First-principles data

## monoclinic TaSbO5 in Pm
PET-MAD-S 1.6 (machine-learned potential) results
remark: without LO-TO splitting
ω_max(Γ): 884 cm-1